Simulation summary

Ga2TeSe (P-3m1), at 4 GPa | HSE06+D3 | V/N: 24.8 Å3/atom